First-principles data

At the HSE06 hybrid DFT level, interstitial oxygen near the 4H-SiC(1-100)/SiO2 interface (5.5 Å from interface 2 inside 4H-SiC, 1 C + 1 Si bonds in charge state 0, 4 Si bonds in charge state -2) (remark: one site in one model; shallow levels aren't counted; its depth differs with its charge) shows a trap charge state in equilibrium with E_F at E_v of 4H-SiC of 0.00 e and a thermodynamically stable charge state with the Fermi level at the 4H-SiC CBM of -2 e.